When monoclinic thallium cerium palladium selenide (TlCePdSe$_{3}$) [P2$_{1}$/m] is calculated with r2SCAN+rVV10, the mean net atomic charge of Tl from Bader analysis is 0.59 e, the mean net atomic charge of Ce from Bader analysis is 1.80 e, the mean net atomic charge of Pd from Bader analysis is 0.03 e and the mean net atomic charge of Se from Bader analysis is -0.81 e. When tetragonal intermetallic Sc$_{2}$MgAl [P4/mmm] is calculated with r2SCAN meta-GGA, the mean net atomic charge of Sc from Bader analysis is 1.17 e and the mean net atomic charge of Al from Bader analysis is -2.62 e. We ran r2SCAN+U on Ca2Mn(AsO4)2·2H2O [P21/c] and found that its mean net atomic charge of Ca from Bader analysis is 1.66 e, its mean net atomic charge of Mn from Bader analysis is 1.59 e, its mean net atomic charge of H from Bader analysis is 0.64 e, its mean net atomic charge of As from Bader analysis is 2.80 e and its mean net atomic charge of O from Bader analysis is -1.31 e. When orthorhombic strontium nickel silicide (Sr$_{2}$NiSi$_{3}$) [Fmmm] is calculated with r2SCAN meta-GGA, the mean net atomic charge of Sr from Bader analysis is 1.37 e, the mean net atomic charge of Ni from Bader analysis is -0.75 e and the mean net atomic charge of Si from Bader analysis is -0.67 e. We ran r2SCAN+rVV10 on rhombohedral rubidium lithium beryllium chloride (RbLiBe$_{2}$Cl$_{6}$) [R$\bar{3}$] and found that its mean net atomic charge of Rb from Bader analysis is 0.88 e, its mean net atomic charge of Li from Bader analysis is 0.92 e, its mean net atomic charge of Be from Bader analysis is 1.72 e and its mean net atomic charge of Cl from Bader analysis is -0.87 e. We ran r2SCAN meta-GGA on Y3Ir2PdIn2Sn [Amm2] and found that its mean net atomic charge of Y from Bader analysis is 1.71 e, its mean net atomic charge of Ir from Bader analysis is -1.92 e, its mean net atomic charge of Pd from Bader analysis is -1.19 e, its mean net atomic charge of In from Bader analysis is -0.01 e and its mean net atomic charge of Sn from Bader analysis is -0.08 e. When monoclinic Yb$_{2}$Te$_{4}$O$_{11}$ [C2/c] is calculated with r2SCAN meta-GGA, the mean net atomic charge of Yb from Bader analysis is 2.25 e, the mean net atomic charge of Te from Bader analysis is 2.36 e and the mean net atomic charge of O from Bader analysis is -1.27 e. When monoclinic MgCdP$_{2}$O$_{7}$ [C2] is calculated with r2SCAN meta-GGA, the mean net atomic charge of Mg from Bader analysis is 1.79 e, the mean net atomic charge of Cd from Bader analysis is 1.44 e, the mean net atomic charge of P from Bader analysis is 3.89 e and the mean net atomic charge of O from Bader analysis is -1.57 e. When C14H15BrO4S [P-1] is calculated with r2SCAN+rVV10, the mean net atomic charge of C from Bader analysis is 0.18 e, the mean net atomic charge of H from Bader analysis is 0.07 e, the mean net atomic charge of O from Bader analysis is -1.22 e, the mean net atomic charge of S from Bader analysis is 1.38 e and the mean net atomic charge of Br from Bader analysis is -0.10 e. When SrAu3Sb2 [P-1] is calculated with r2SCAN+rVV10, the mean net atomic charge of Sr from Bader analysis is 1.45 e, the mean net atomic charge of Au from Bader analysis is -0.53 e and the mean net atomic charge of Sb from Bader analysis is 0.07 e. We ran r2SCAN meta-GGA on hexagonal calcium platinum tin germanide (Ca$_{3}$PtSn$_{3}$Ge$_{2}$) [P$\bar{6}$2m] and found that its mean net atomic charge of Ca from Bader analysis is 1.38 e, its mean net atomic charge of Pt from Bader analysis is -1.40 e, its mean net atomic charge of Sn from Bader analysis is -0.08 e and its mean net atomic charge of Ge from Bader analysis is -1.26 e. We ran r2SCAN meta-GGA on Cs3RbZn2Ge2 [Pm] and found that its mean net atomic charge of Cs from Bader analysis is 0.66 e, its mean net atomic charge of Rb from Bader analysis is 0.71 e, its mean net atomic charge of Zn from Bader analysis is -0.17 e and its mean net atomic charge of Ge from Bader analysis is -1.18 e.